DFT results

mono-H-terminated Si(111), one H per top-layer Si, etch step (*Si)2SiBr2 + Br(g) → (*Si)SiBr3 + *Si• (Br• breaking the Si-Si back bond; once the site has reacted with 1 HBr), 1.15 nm² supercell by HSE06-D3(BJ)//r²SCAN+rVV10 with a CCSD(T) cluster correction (remark: not checked against measurements; without the halogen atom's spin-orbit coupling) → adsorption energy of the unreacted molecule (negative = exothermic) -0.26 eV
α-cristobalite SiO$_{2}$(101) with 4.9 Q3 silanols (single Si-OH) per nm², reaction Mg-O-H* + HfCl4 → Mg-O-HfCl3* + HCl (next cycle's ligand exchange; following O-H* + MgCp2 → O-Mg(C5H5)* + CpH and then O-Mg(C5H5)* + H2O → O-Mg(OH)* + CpH; the grafted Mg is bonded to two O and one OH of the surface), 1.63 nm² supercell by rev-vdW-DF2//r²SCAN+rVV10 (remark: not checked against measurements; other bonds change too; the reference surface relaxed to a lower form) → precursor-state adsorption energy before reaction (negative = bound) -1.83 eV, reaction energy from separated reactants to separated products -0.05 eV, reaction energy to the adsorbed product state, referenced to the separated reactants, before desorption -0.51 eV, energy cost of desorbing the gaseous product from the surface 0.46 eV